Task: estimate the PBE0-D3(BJ)//ωB97X-D3(BJ) result for the gas-phase dissociative electron attachment e⁻ + BMe2(NEtMe) → BMe(NEtMe) + CH3⁻ (remark: not checked against measurements).
Answer: E_th (thermochemical, 0 K) 4.28 eV

Task: estimate the ωB97M-V/SMD//B3LYP-D4 with no outer waters result for Sn(C₂O₄)(OH)₄²⁻ (aq) (octahedral, singlet, ligand bound by 2 carboxyl O; ligand, in any protonation state: oxalate).
Answer: IAO partial charge of Sn 1.94 e, intrinsic atomic orbital charge on the oxalate ligand -1.51 e, average OH ligand charge (IAO) -0.61 e and partial charge on the most positive H atom from intrinsic atomic orbital analysis 0.384 e

Task: estimate the vdW-DF2 result for benzotriazole adsorbed on bare W(110) (coverage 0.88 per nm², intact).
Answer: shortest N-W bond length between adsorbate and surface 2.23 Å

Task: estimate the rev-vdW-DF2//r2SCAN+rVV10 result for the reaction O-[C4H12NSi]* + MoF6 → O-MoF5* + [C4H12NSi]F at a full inhibitor layer of bis(dimethylamino)dimethylsilane (bound by SiMe2(NMe2)2 + H* → SiC4H12N* + C2H7N; 1.8 per nm²), less one molecule per cell, on a-Al₂O₃ with an OH site density of 7.2 sites/nm² (1.11 nm² of surface per supercell) (remark: not checked against measurements; one patch of a glass that a learned potential made; other bonds change too; the slab has a lower form).
Answer: final-state energy with products adsorbed, relative to reactants at infinite separation -1.31 eV and reaction energy from the separated reactants to the separated products -0.61 eV

Q: What does optB88-vdW//rev-vdW-DF2 give for HCl* + O* → OH* + Cl* on the Ni-terminated δ-Ni₂Si(100) surface (b < a < c) (remark: not checked against measurements)?
A: The reaction energy relative to isolated adsorbed species, without coadsorbate interactions is -1.16 eV.

Q: What does CCSD(T)//ωB97X-D3(BJ) give for the gas-phase dissociative ionization e⁻ + LaCl2(OMe) → LaCl2 + OCH3⁺ (rearranged) + 2 e⁻ (remark: not checked against measurements)?
A: The E_th (thermochemical, 0 K) is 12.22 eV.

Q: What does HSE06 hybrid DFT give for an H atom in an interstitial position near the boundary between nitrided SiO₂ and 4H-SiC polar faces (defect 1.1 Å deep in amorphous SiO₂ from interface no. 1, nitridated SiO₂ on the Si face of (0001) 4H-SiC, bonding to 1 C at net charge +2 and 1 Si at -1) (remark: one site in one model; one charge is only metastable; includes a wider rearrangement of the stack; this method missed its lab check)?
A: The (+2/+1) charge transition level above the VBM of 4H-SiC is -0.26 eV, the +2/+1 transition level below the CBM of 4H-SiC is 3.39 eV, the +2/+1 CTL referenced to the VBM of amorphous SiO₂ is 2.29 eV and the depth of the (+2/+1) defect level below the conduction band edge of amorphous SiO₂ is 5.18 eV.

Task: estimate the ωB97M-V/C-PCM//B3LYP-D4 result for the aqueous cleavage of the Si-O bond of Si(OH)-O at a corner of the prism Si6O9, on the edge between its two triangles, whose other corners bear H (a cluster model of SiO2) by water (helped by H3PO4) (3 further explicit waters, etchant at 1 mol/L, associative path) (remark: this method missed its lab check).
Answer: Gibbs free energy of activation ΔG‡ at 25 °C for the greatest climb from the reactants or any previously reached minimum 108.6 kJ/mol and log10 k (Eyring, per bond, k in s⁻¹, 25 °C, 1 M etchant) -6.2

Q: What does LAK on r2SCAN geometries give for an O atom (bonded to 1 In, 1 Ga and 1 Zn; 2.52 Å from the defect) at interstitial H (charge +1; as a hydroxyl; nearest metals Ga at 2.4 Å, Zn at 2.5 Å, Zn at 2.7 Å, Zn at 2.8 Å and Ga at 2.9 Å) in amorphous InGaZnO₄ (remark: such values missed their lab check; a learned potential made the glass; includes a lasting rearrangement of the glass)?
A: The electric quadrupole coupling constant C_Q of the O-17 nucleus is 5.04 MHz.

Task: estimate the r2SCAN on r2SCAN+rVV10 geometries result for an Gd_Hf + V_O complex at the (010)-plane 180° domain wall in Pca2₁ orthorhombic Hf₀.₅Zr₀.₅O₂ (unchanged tetragonal pattern, no offset of the polar layers, alternating (001) cation layers, defect complex of charge +1 at (0, 0, 0) and (0.25, -0.25, 0.25) in the nonpolar parent's unit cell, 3-coordinated O site, one complex per 53 Å² of domain wall, wall propagating by O shifts within the same cation tetrahedron) (remark: not checked against measurements).
Answer: barrier to domain-wall motion in the defect-free reference, same wall area 0.158 eV

Task: estimate the rev-vdW-DF2 result for solid AsCl3 (molecular crystal, space group P212121, 4 formula units per primitive cell) (remark: this method missed its lab check on differences between like compounds).
Answer: ΔZPVE (solid → vapor) -1.8 kJ/mol

Task: estimate the r2SCAN meta-GGA result for an O atom (bonded to 2 In and 2 Zn; 3.08 Å from the defect) at interstitial H (charge +1; as a hydroxyl; nearest metals Zn at 2.2 Å, Zn at 2.5 Å, In at 2.6 Å, In at 2.7 Å and Ga at 2.9 Å) in a-InGaZnO (In:Ga:Zn = 5:1:6) (remark: not checked against measurements; a learned potential made the glass; without the cell's charged background, about 0.2 eV higher per unit of positive charge; with the core hole its sign may differ).
Answer: O 1s binding energy shift in the initial-state approximation, relative to the O mean in the pristine film -0.16 eV and initial-state chemical shift of the O 1s XPS binding energy from the same atom's defect-free value 0.22 eV